Computed values

Crystal & System & Method & Remark & Result \\
\hline
α-cristobalite SiO$_2$(101) slab bearing 4.9 single silanols (≡Si-OH) per square nanometer of surface & band of the O-H stretch of weakly hydrogen-bonded OH bonded to Hf and Si (one mode per cell) at the reacting site after the step O-Hf(OMe)3* + H2S → O-Hf(OMe)2(SH)* + MeOH (earlier: Hf(OMe)4 monomer binds at O-H and loses OMe as MeOH), 1.6 nm² cell & r2SCAN+rVV10 & not checked against measurements; the product may have lower forms & IR intensity per cell with the field normal to the surface 27 km/mol \\
β-phase Si$_3$N$_4$ (0001) surface with areal densities of 6.0 NH$_2$/nm² and 6.0 NH/nm² & band of the scissor of NH2 bonded to Si (one mode per cell) at the reacting site after the step N-HfCl2(NH2)* + NH3 → N-HfCl(NH2)2* + HCl (earlier: HfCl4 binds at N-H and loses Cl as HCl, then NH3 replaces the grafted group's Cl with NH2, releasing HCl), 1.5 nm² cell & GGA-PBEsol & not checked against measurements; the product may have lower forms; rough, from few k-points & IR intensity per cell summed over both in-plane directions 17 km/mol \\
Si(100)-2×1 saturated with one NH$_2$ and one H per dimer (NH$_2$ groups aligned on one side of the row) & band of the Si-N stretch of NH2 bonded to Si (4 modes per cell) at the reacting site before the step N-H* + HfCl4 → N-HfCl3* + HCl, 1.2 nm² cell & r2SCAN+rVV10 & not checked against measurements & IR intensity per cell with the field normal to the surface 46 km/mol \\
InGaZnO$_4$ (amorphous, surface OH: 6.9 nm⁻²) & band of the Ga-O stretch of OH bonded to Ga and In (one mode per cell) at the reacting site after the step O-SiH2(NHtBu)* + H2O → O-SiH2(OH)* + tBuNH2 (earlier: SiH2(NHtBu)2 binds at O-H and loses NHtBu as tBuNH2), 1.2 nm² cell & GGA-PBEsol & not checked against measurements; one small patch, and a learned potential made the glass; the product may have lower forms; rough, from few k-points & IR intensity per cell summed over both in-plane directions 170 km/mol \\
hydroxyl-covered (0001) face of alpha-Al$_2$O$_3$ with 15.3 bridged OH groups/nm² & band of the Al-O stretch of OH bonded to two Al (the higher in wavenumber of 2 such; 3 modes per cell) at the reacting site after the step O-H* + Hf(MeCp)2Me(OMe) → O-Hf(MeCp)2(OMe)* + CH4, 1.4 nm² cell & GGA-PBEsol & not checked against measurements; the product may have lower forms; rough, from few k-points & IR intensity per cell summed over both in-plane directions 1000 km/mol \\